First-principles data

Task: estimate the detailed balance with unit sticking on optB88-vdW//rev-vdW-DF2 result for MoCl4 adsorbed on Mo(111) (remark: the same calculation in rev-vdW-DF2 missed its lab check on binding energies; some starts fell apart, so it may be short-lived).
Answer: log10(k$_{des}$/s⁻¹) at 200 °C -41.3, log10(k$_{des}$/s⁻¹) at 300 °C -31.0 and log10(k$_{des}$/s⁻¹) at 400 °C -23.8